First-principles data

HSE06 predicts that Ga5N3As2 (C2) has a mean nearest-neighbour (NN) distance of gallium for a coordination number of 2 of 2.001 angstrom.
PBEsol gives Y4GaAu3 (Cm) a mean nearest-neighbour (NN) distance of gallium for a coordination number of 2 of 2.831 angstrom and a mean nearest-neighbour (NN) distance of gold for a coordination number of 2 of 2.919 angstrom.
PBEsol predicts that Y4Ga3Au (Cm) has a mean nearest-neighbour (NN) distance of gallium for a coordination number of 2 of 2.661 angstrom and a mean nearest-neighbour (NN) distance of gold for a coordination number of 2 of 2.771 angstrom.